OH/H-terminated Si(100)-(2×1) (one of each per dimer, all OH on the same side of the dimer row), C atom (in a molecule with no bond to the surface; bonded to 2 H, O and C) of intact adsorbed EtOH, at a coverage of 0.85/nm² | r²SCAN on r²SCAN+rVV10 geometries | net Bader charge of the carbon atom in the ground state: 0.53 e | final-state partial charge on C from Bader analysis, including the charge of the core hole: -0.59 e | Bader electrons gained by the adsorbate upon core-hole creation (overestimates the charge transfer): 0.08
the transition state in the aqueous cleavage of the Zr-O bond of Zr(OH)3-OSi(OH)3 (a cluster model of a silicate of Zr) by OH⁻, 3 further explicit waters, etchant at 1 mol/L, hydrolysis; at this point: Zr-O breaks | B3LYP-D4/C-PCM | d(Zr–O) for the bond to the leaving group: 3.238 Å | magnitude of the imaginary frequency ν‡: 74 cm-1
Hf vacancy in freestanding monolayer 1T-HfSe₂ | r²SCAN+rVV10 + SOC (remark: such values missed their lab check) | (0/2-) level relative to the valence band maximum: 0.52 eV | (0/2-) level's depth below the conduction band minimum: 0.27 eV | (0/-2) transition level referenced to vacuum: -5.20 eV
a-InGaZnO (In:Ga:Zn = 4:2:3), Zn atom (bonded to 5 O at 2.05 to 2.22 Å), quenched sample no. 2, free of defects | HSE06 on r²SCAN geometries (remark: such values missed their lab check; a learned potential made the glass; the sign means little, as η is near 1) | ⁶⁷Zn quadrupole coupling C_Q (eQV_zz/h): -9.7 MHz
amorphous In2O3, In atom (bonded to 6 O; to 5 O without the defect; 3.65 Å from the defect) at an O vacancy holding one H (charge -1; as H on metal; the missing O was bonded to 3 In; nearest metals In at 1.8 Å, In at 1.9 Å, In at 2.2 Å, In at 3.5 Å and In at 3.5 Å) | HSE06 on r²SCAN geometries (remark: such values missed their lab check, which had only other elements; a learned potential made the glass; it may ionize in a larger cell; metals trap two of the electrons, and in HSE06 such forms are almost never as stable as charge +1) | ¹¹⁵In NMR quadrupolar coupling parameter C_Q: -168 MHz
BN (boron nitride) (space group F4̄3m), (111) coherent twin boundary, rotational twin, 3% compressive strain normal to the plane, including the work against the corresponding constant stress, periodic images 34 Å apart | TASK on r²SCAN geometries (remark: not checked against measurements; a shift away from the gap comes only from the repetition) | theoretical narrowing of the energy gap Eg: -0.069 eV | valence band maximum relative to that of the perfect crystal: -0.007 eV | ΔEc relative to the perfect crystal (positive = higher in energy): 0.061 eV
Σ81 (778)[1-10] symmetric tilt grain boundary in bcc Ta | r2SCAN (remark: a lower structure may exist; may depend on the cell's size) | shortest distance between two tantalum atoms: 2.59 Å
monoclinic HfO2 (space group P21/c), Nb on Hf's site next to a vacancy of O, on the O site with 3 Hf neighbours at a mean 2.08 Å, net spin 1 μB at charge -2 and 2 μB at charge -3, in a metastable form at charge -2 | DD-r²SCAN (remark: a lower electronic state was found; the spin is unsure; such values missed their lab check) | relaxation energy in charge state -2, from the equilibrium geometry of charge state -3: 0.80 eV | Huang–Rhys S of the final charge state -2 after a vertical transition at the geometry of charge state -3: 22 | effective vibrational quantum ħΩ at charge -2 along the generalized coordinate Q between charge states -2 and -3: 28 meV | relaxation energy in charge state -3, from the equilibrium geometry of charge state -2: 0.80 eV | Huang–Rhys S of the final charge state -3 after a vertical transition at the geometry of charge state -2: 22 | effective vibrational quantum ħΩ at charge -3 along the generalized coordinate Q between charge states -2 and -3: 28 meV
the reaction CCHCHCHC* → CHCHCHC* + C* on Rh(111) precovered with 4.0 N per nm², 1.01 nm² cell | harmonic transition-state theory on rev-vdW-DF2 (remark: this method missed its lab check on clean surfaces' barriers; the layer rearranges into a higher form than its reference, and a lower one may exist) | log10(k_rev/s⁻¹) at 300 °C, per site at unit coverages: 6.0
gaseous ZnMe(SH), name: methyl(sulfanyl)zinc | r²SCAN-D4//ωB97X-D3(BJ) (remark: not checked against measurements) | vertical IP: 9.40 eV | adiabatic ionization energy: 9.27 eV | electron affinity E(optimized neutral) − E(optimized anion): 0.12 eV | anion vertical detachment energy: 1.01 eV
amorphous SiO2 with 4.1 OH per nm², reaction O-H* + Mo(NMe2)4 → O-Mo(NMe2)3* + HNMe2 (Mo(NMe2)4 = tetrakis(dimethylamido)molybdenum) at a full inhibitor layer of (dimethylamino)trimethylsilane (bound by SiMe3(NMe2) + H* → SiC3H9* + C2H7N; 2.8 per nm²), less one molecule per cell,, 1.45 nm² cell, gas at 10 Pa | transition-state theory on r²SCAN+rVV10 (remark: not checked against measurements; from a constrained structure, not a true saddle; its electronic state is in doubt; one patch of a glass that a learned potential made; the slab has a lower form; with estimated vibrations) | Arrhenius activation energy of the reaction from the adsorbed state at 250 °C: 0.95 eV | log10 of the prefactor of the reaction from the adsorbed state in s⁻¹ at 250 °C: 9.9 | lg(k/s⁻¹) for the reaction starting from the adsorbed state, 250 °C: 0.8 | log10 of the reverse rate constant in s⁻¹ at 250 °C: 1.6 | log10 of the reaction probability per surface collision at 250 °C: -12.2
phosphorus impurity at the (112̄4)[11̄00] symmetric tilt boundary in hexagonal close-packed ruthenium, preferred interstitial site, areal solute density 1/0.65 nm⁻² | r2SCAN (remark: this method missed its lab check) | E_seg relative to a substitutional site in bulk Ru (negative if bound): -2.22 eV
amorphous In-Ga-Zn oxide (In:Ga:Zn = 3:1:2), O atom (bonded to 3 In and 1 Zn; 3.06 Å from the defect) at an O vacancy (charge +2; the missing O was bonded to 3 In and 1 Ga; nearest metals Ga at 2.2 Å, In at 2.3 Å, In at 2.4 Å, In at 2.5 Å and Zn at 3.2 Å) | r2SCAN (remark: such values missed their lab check; a learned potential made the glass) | C_Q(¹⁷O): 3.49 MHz | EFG asymmetry parameter η: 0.16
W(110) with 0.9 Cl per nm² on its terrace, etch step *W + *Cl → WCl(g) (the W is an adatom, and takes Cl from the terrace), 1.13 nm² cell | rev-vdW-DF2//r²SCAN+rVV10 (remark: not checked against measurements; the open-shell product is less sure) | ΔE to the separated products: 7.43 eV | energy to desorb the gaseous product: 7.10 eV | E_des of the product from its lowest-energy adsorbed state found: 7.35 eV
the aqueous cleavage of the Si-O bond of Si(OSiH3)2(OH)-OH (a cluster model of SiO2) by HF, 3 further explicit waters, etchant at 1 mol/L, associative path | ωB97M-V/SMD//B3LYP-D4 (remark: this method missed its lab check) | gas-phase ΔEel part of the activation Gibbs energy at 25 °C: -0.3 kJ mol⁻¹ | implicit-solvent correction to the activation free energy at 25 °C: -10.4 kJ mol⁻¹ | ΔZPVE term in ΔG‡ (25 °C): 9.2 kJ mol⁻¹ | ΔH_therm contribution to ΔG‡(25 °C): -3.2 kJ mol⁻¹ | entropy correction (-TΔS) to the Gibbs activation energy at 25 °C: 60.1 kJ mol⁻¹
Si₂N₂O (disilicon dinitride oxide) (space group Cmc2₁), interstitial As (Asᵢ), in the energetically most favorable arrangement on its migration route | HSE06 (remark: a rival form or path lies close; not checked against measurements) | relaxation volume ΔV_rel of the -1 charge state, Fermi energy at the valence band edge: 11.1 Å3 | defect relaxation volume in charge state -1 at EF = E_CBM: 1.8 Å3